Simulation summary

Boltzmann equation in r2SCAN predicts that CuAlTeS (Cc) has a relative coherence contribution to the lattice thermal conductivity at 300 K (BTE, r2SCAN) of 1.18 %, a highest-to-lowest directional ratio of lattice thermal conductivity κ_l at 300 K obtained by solving the BTE with r2SCAN force constants of 1.31, a κ_lat along the lowest-conductivity axis (T = 300 K, BTE, r²SCAN) of 6.11 W/(m K), a mean phonon Γ/ω at 300 K (r2SCAN BTE) of 2.21 % and an average κ_L (r2SCAN, 300 K) of 6.91 W/(m K).
Boltzmann equation in r2SCAN+rVV10 predicts that BiScTe3 (R3m) has a relative coherence contribution to the lattice thermal conductivity at 300 K (BTE, r2SCAN) of 2.00 %, a ratio of the largest to the smallest principal lattice thermal conductivity at 300 K in r2SCAN with van der Waals interactions of 3.1, a κ_lat along the lowest-conductivity axis (T = 300 K, BTE, r²SCAN) of 0.98 W/(m K), a r2SCAN+vdW average phonon linewidth-to-frequency ratio at 300 K of 1.8 % and an average lattice thermal conductivity at 300 K from the Boltzmann transport equation with r2SCAN of 2.34 W/(m K).